## amorphous gallium-zinc oxide (1:2 Ga:Zn), O atom (bonded to 1 Ga and 2 Zn; 2.88 Å from the defect) at interstitial H (charge -1; as a hydroxyl; nearest metals Ga at 2.4 Å, Ga at 2.6 Å, Zn at 2.6 Å, Zn at 2.8 Å and Zn at 3.0 Å)
r2SCAN results
remark: such values missed their lab check; a learned potential made the glass; metals trap two of the electrons, and in HSE06 such forms are almost never as stable as charge +1
¹⁷O quadrupole coupling constant (C_Q): 5.02 MHz
asymmetry ηQ of the quadrupole coupling tensor: 0.85

## nitrogen dangling bond with three Ga neighbours plus an added F atom, near the interface of Si₃N₄ grown on the polar faces of GaN, 1.1 Å into the GaN from interface 2, the N face, (000-1), of GaN against Si3N4
HSE06 results
remark: one site in one model
total spin magnetic moment (q = 0): 0.00 μB
nearest-neighbor distance of the F atom, to N, charge state 0: 1.429 angstrom
q_IAO(F), charge state 0: -0.21 e

## gas-phase dissociation Sc(OH)(OiPr)2⁺ → Sc(OH)(OiPr) + OiPr⁺ (rearranged)
ωB97M-V//ωB97X-D3(BJ) results
remark: not checked against measurements
E_diss at 0 K: 1.79 eV

## a-SiOCN containing 11 at.% H (Si₄₀O₄₀N₁₈C₁₀H₁₄ cell), reaction Si-O + CH3OH → Si-OCH3 + H-O of one molecule with one Si-O bond, at one 1.62 Å bond picked as typical, with the attacked Si bonded to 2 O and 2 N, and the leaving O to 2 Si at an angle of 130° to the bond
r²SCAN on r²SCAN+rVV10 geometries results
remark: not checked against measurements; the glass is a bond-switching model
initial-state energy (molecule next to the bond) referenced to the free gas and the bare glass: 0.17 eV

## bare monoclinic HfO2(-111), C atom (in C4H12HfN2; bonded to 3 H and N; one of 4 alike) of the adsorbed product of the step Hf(NMe2)3* → Hf(NMe2)2* + NMe2* (earlier: Hf(NMe2)4 dissociates at its bond to NMe2), coverage 0.76 per nm²
r²SCAN+rVV10 results
remark: the product may have lower forms
C-H bond length (min): 1.08 angstrom
longest C–H bond length: 1.10 angstrom
internuclear distance of the carbon-nitrogen bond: 1.48 angstrom
height h above the top non-H atom of the adsorbate-free slab: 1.9 angstrom

## aqueous cleavage of the Si-O bond of Si(C(CH3)3)(CH3)2-OSiH3 (a cluster model of a silylated oxide or low-k film) by F⁻, 3 further explicit waters, etchant at 1 mol/L, associative path
ωB97M-V/SMD//B3LYP-D4 results
remark: this method missed its lab check
in vacuo electronic energy contribution to the free energy of activation at 25 °C: -49.9 kJ/mol
ΔΔG‡_solv (continuum model, 25 °C): 77.1 kJ/mol
zero-point energy contribution to the Gibbs free energy of activation at 25 °C: 15.6 kJ/mol
thermal enthalpy component of the free energy barrier at 25 °C: -5.7 kJ/mol
entropic contribution (−TΔS‡) to the Gibbs free energy of activation at 25 °C: 69.0 kJ/mol

## am-In₂O₃, In atom (neighbours O at 2.09, 2.11, 2.21, 2.23, 2.30 and 2.42 Å; nearest metal In at 3.06 Å; 4.39 Å from the defect) at an O vacancy holding one H (charge 0; as H on metal; the missing O was bonded to 4 In; nearest metals In at 2.4 Å, In at 2.5 Å, In at 2.5 Å, In at 2.5 Å and In at 2.6 Å)
r2SCAN results
remark: a learned potential made the glass; it may ionize in a larger cell; this form is never the stable one in HSE06
Ns↑ − Ns↓ in the atom's PAW sphere: 0.003 electrons
α minus β p-electron population in the atom's PAW sphere: 0.002 electrons
d-orbital spin population in the atom's PAW sphere: 0.001 electrons

## an interstitial O2 molecule in amorphous InGaZnO4 of low density (4.75 g/cm³)
HSE06 results
remark: a learned potential made the glass; not checked against measurements, and a related check on crystals missed
σ(U) over sites next to voids: 0.29 eV

## diamond cubic Si, N–Bi complex (Nᵢ–Bi_{Si}), charge +1, spin 1/2, about Cs symmetry
PBEsol on HSE06 geometries results
remark: sensitive to the k-mesh
total net spin on bismuth atoms: 0.05 electrons
total net spin on nitrogen atoms: 0.02 electrons
total net spin on silicon atoms: 0.93 electrons

## Si₀.₅Ge₀.₅(100) with Si–OH and Ge–H on every dimer, alternating sides along the dimer row, F atom (in C5H2F6O2; bonded to C; one of 6 alike) of reacted hexafluoroacetylacetone (enol) (inserted into a surface Ge-Si bond), coverage 0.82 per nm²
PBEsol ΔSCF on r²SCAN+rVV10 geometries results
remark: not checked against measurements; one random arrangement of the alloy; other products may be lower
F 1s binding energy shift with respect to F bonded to C in Hhfac vapor, average of 6 like atoms: -2.08 eV

## amorphous Si3N4 with 4.3 F and 4.3 NH per nm², Al atom (bonded to 3 Cl, and to N of the surface) of intact adsorbed AlCl3, coverage 0.86 per nm²
r²SCAN ΔSCF on r²SCAN+rVV10 geometries results
remark: not checked against measurements; one small patch, and a learned potential made the glass; the surface is metastable, as it has a lower form
XPS chemical shift of Al 2p3/2 vs. Al bonded to 3 Cl in AlCl₃(g): -3.03 eV
initial-state component of the Al 2p3/2 binding energy shift with respect to Al coordinated by 3 Cl atoms in gaseous AlCl₃: -1.85 eV
final-state relaxation contribution to the Al 2p3/2 chemical shift from aluminum bonded to 3 chlorine atoms in the free AlCl₃ molecule: -1.18 eV

## TiN(111), with a full layer of O in the places of the next N, and H on one O in three, C atom (in C4H8O; bonded to 2 H and 2 C; one of 2 alike) of reacted butanal (turned into C4H9O2 (with OH from the slab, on Ti)), coverage 1.08 per nm²
RPBE ΔSCF on r²SCAN+rVV10 geometries results
remark: not checked against measurements; an idealized termination; other products may be lower; the hole is probably overscreened in this small cell
core-level C 1s binding-energy shift (relative to C bonded to 2 H and 2 C in gaseous butanal, a mean over 2 such atoms, after adding the adsorbate-free surface's work function): -2.43 eV

## a regular C-C bond with added 2 H near the interface of SiO2 on the polar faces of 4H-SiC (model 4), 1.1 Å into the 4H-SiC from interface 1, the Si face, (0001), of 4H-SiC against SiO2
HISS results
remark: one site in one model; one charge is only metastable; the same calculation in HSE06 missed its lab check
thermodynamic transition level ε(0/-1) relative to the 4H-SiC valence band maximum: 4.94 eV

## diamond (C), O–O complex (O_{C}–O_{C}), charge -1, spin 1/2, about Cs symmetry, nucleus: C with 4 C at 1.53 to 1.55 Å, 2.35 Å from the atom with the most spin
PBEsol on HSE06 geometries results
A_iso(¹³C): 22.0 MHz
¹³C anisotropic hyperfine parameter b (A∥ = a + 2b): 1.79 MHz
integrated spin magnetization in the atom's Voronoi volume: 0.020 electrons

## AlH(CH3)2 adsorbed on Al/Co-terminated CoAl(110) precovered with 14.3 Al per nm², 0.91 nm² cell
rev-vdW-DF2 results
remark: this method missed its lab check on clean surfaces; it may split as it lands
Ead (negative = bound): -1.74 eV

## a free-standing (111) film of 6 cation layers cut from polar orthorhombic (Pca21) ZrO2, polar axis c, with 1 × (OH⁻ added on the positive face and H⁺ added on the negative face), doped with 2 Gd for Zr and 1 O vacancy per 46 Å² cell, dopants in the outermost cation layer at the polarization's positive face
PBEsol on r²SCAN+rVV10 geometries results
remark: not checked against measurements; includes a lasting rearrangement of the host
dopant solution energy (bixbyite Gd₂O₃ consumed, monoclinic ZrO₂ formed): -0.852 eV per Gd

## A-type La₂O₃, Si–F complex (Si_{La}–F_{O}), charge +1, spin 1/2, on the O site with 6 La at a mean 2.73 Å, about C1 symmetry, nucleus: La with 7 O at 2.40 to 2.86 Å, 3.8 Å from the atom with the most spin
HSE06 results
remark: hardly checked against measurements for such a metal; this charge is never the stable one; the cell is far too small for this state; the orbital term is left out, and may be large; the isotropic part lacks core polarization
isotropic hyperfine constant a_iso of ¹³⁹La: 34.3 MHz
b(¹³⁹La) (A∥ = a_iso + 2b): 10.6 MHz

## Ni(111) with a terrace Cl coverage of 1.2 nm⁻², etch step *Ni + *Cl → NiCl(g) (the Ni is an adatom, and takes Cl from the terrace), 0.83 nm² cell
rev-vdW-DF2//r²SCAN+rVV10 results
remark: not checked against measurements; its electronic state is in doubt; the open-shell product is less sure
reaction energy to the separated products: 3.35 eV
E_des(product): 3.27 eV
desorption energy of the gaseous product from its lowest adsorbed form found: 3.41 eV

## single Sn adatom at a close-packed step on vicinal Au(100)
r²SCAN+rVV10 results
minimum Au distance at the step's foot: 2.79 angstrom
Bader charge at the step's foot: 0.73 e
magnitude of the Hirshfeld spin moment at the step's foot: 0.00 μB

## reaction Ru(chd)(CO)3* + O* → Ru(cyclo[CH2CHCHCHCHCH])(CO)3* + OH* on Ru(10-15) precovered with 5.9 O per nm², 1.69 nm² cell, chd: 1,3-cyclohexadiene
rev-vdW-DF2 results
remark: this method missed its lab check on clean surfaces' barriers; the layer rearranges into a higher form than its reference, and a lower one may exist; the search may have missed a lower arrangement of the layer; it binds differently on the clean surface; the clean surface's cell may differ in width
ΔEa,app (covered − clean), with gas-phase reference states: 2.17 eV

## alpha-Al2O3 (R-3c), Mo on Al's site, net spin 0 μB at charge -3 and 1 μB at charge -4, in a metastable form at charge -3
DD-r²SCAN results
remark: a lower electronic state was found; an unsure charge correction; such values missed their lab check
relaxation energy in charge state -3, from the equilibrium geometry of charge state -4: 1.12 eV
S (q = -3, from the q = -4 geometry): 15
energy of the effective phonon mode at charge -3, 1D configuration coordinate for the -3/-4 transition: 65 meV
relaxation energy in charge state -4, from the equilibrium geometry of charge state -3: 1.12 eV
S (q = -4, from the q = -3 geometry): 15
energy of the effective phonon mode at charge -4, 1D configuration coordinate for the -3/-4 transition: 65 meV

## pristine Mo(110), band of the antisymmetric deformation of CH3 bonded to C (the lower in wavenumber of 2 such; one mode per cell) at the reacting site after the step ZnEt2 → ZnEt* + Et*, 1.1 nm² cell
r²SCAN+rVV10 results
remark: not checked against measurements; the product may have lower forms
infrared band strength per cell for out-of-plane polarisation: 0.0 km/mol

## monoclinic Ga₂O₃, C interstitial, charge +1, spin 1/2, about C1 symmetry, nucleus: Ga with 6 O at 1.92 to 2.14 Å, 4.58 Å from the atom with the most spin
HSE06 results
remark: this charge is never the stable one
⁶⁹Ga nuclear quadrupole coupling eQV_zz/h: 13.1 MHz
asymmetry of the EFG tensor: 0.56
integrated spin magnetization in the atom's Voronoi volume: 0.004 electrons
Ns↑ − Ns↓ in the atom's PAW sphere: 0.003 electrons
net p-electron spin within the atom's projector augmented-wave sphere: 0.002 electrons
d-orbital spin population in the atom's PAW sphere: 0.001 electrons

## amorphous gallium-zinc oxide (5:1 Ga:Zn), O atom (bonded to 2 Ga and 2 Zn; 3.56 Å from the defect) at interstitial H (charge +1; as a hydroxyl; nearest metals Ga at 2.4 Å, Zn at 2.6 Å, Ga at 2.6 Å, Zn at 3.1 Å and Ga at 3.1 Å)
r2SCAN results
remark: not checked against measurements; a learned potential made the glass; includes a lasting rearrangement of the glass; without the cell's charged background, about 0.2 eV higher per unit of positive charge; with the core hole its sign may differ
initial-state O 1s core-level binding energy shift relative to the O average in the defect-free film: 0.00 eV
O 1s binding energy shift in the initial-state approximation, relative to the same atom without the defect: 0.07 eV